Crystal  Space group  System  Method  Remark  Result
alpha-quartz SiO2  P3221  B on Si's site next to Mg on Si's site, charge 0, spin 1/2, about C1 symmetry, nucleus: Mg with 4 O at 1.82 to 2.25 Å, part of the defect, 2.12 Å from the atom with the most spin  r2SCAN on HSE06 geometries  -  e²qQ/h for ²⁵Mg -25.2 MHz; spin density integrated over the atom's Voronoi cell -0.003 electrons
MgO  -  pair made of a vacancy on the oxygen sublattice and a vacancy on the oxygen sublattice (VO–VO), charge +1, spin 1/2, about D2h symmetry, nucleus: Mg with 5 O at 2.05 to 2.10 Å, 3.09 Å from the atom with the most spin, mean of 4 alike  PBEsol on HSE06 geometries  -  e²qQ/h for ²⁵Mg 4.40 MHz; spin density integrated over the atom's Voronoi cell 0.070 electrons
monoclinic ZrO₂  -  magnesium-on-zirconium substitution (MgZr), charge -1, spin 1/2, about C1 symmetry, nucleus: Mg with 6 O at 2.02 to 2.23 Å, part of the defect, 2.18 Å from the atom with the most spin  HSE  this charge is never the stable one  e²qQ/h for ²⁵Mg 5.03 MHz; ηQ 0.21; spin density integrated over the atom's Voronoi cell -0.004 electrons; net s-electron spin within the atom's projector augmented-wave sphere -0.001 electrons; p-projected spin magnetization within the atom's PAW sphere -0.001 electrons
c-In₂O₃  -  pair made of a vacancy on the oxygen sublattice and a magnesium-on-indium substitution (VO–MgIn), charge +2, spin 1/2, on the In site with 6 O at a mean 2.19 Å, about C1 symmetry, nucleus: Mg with 5 O at 1.99 to 2.10 Å, part of the defect, 2.03 Å from the atom with the most spin  HSE  -  e²qQ/h for ²⁵Mg 12.2 MHz; ηQ 0.28; spin density integrated over the atom's Voronoi cell -0.010 electrons; net s-electron spin within the atom's projector augmented-wave sphere -0.002 electrons; p-projected spin magnetization within the atom's PAW sphere -0.002 electrons; Nd↑ − Nd↓ in the atom's PAW sphere -0.001 electrons
beta-Si₃N₄  -  pair made of an oxygen-on-nitrogen substitution and a magnesium-on-silicon substitution (ON–MgSi), charge 0, spin 1/2, on the N site with 3 Si at a mean 1.74 Å, about C1 symmetry, nucleus: Mg with 3 N at 1.91 to 2.00 Å and 1 O at 1.96 Å, part of the defect, 2.0 Å from the atom with the most spin  HSE  the sign means little, as η is near 1  e²qQ/h for ²⁵Mg -9.56 MHz; ηQ 1
ZnO  -  pair made of a vacancy on the zinc sublattice and a magnesium-on-zinc substitution (VZn–MgZn), charge -1, spin 1/2, about Cs symmetry, nucleus: Mg with 4 O at 1.88 to 1.98 Å, part of the defect, 3.36 Å from the atom with the most spin  r2SCAN on HSE06 geometries  -  e²qQ/h for ²⁵Mg -6.71 MHz; spin density integrated over the atom's Voronoi cell 0.000 electrons